Within hybrid DFT (HSE06), orthorhombic Rb₄Au₄SeS₃ [Imm2] (remark: doubtful: it includes the strain energy of another functional's geometry) is found to have a ΔE_mix vs. Cmcm RbAuS and Cmcm RbAuSe of 1.305 meV atom⁻¹.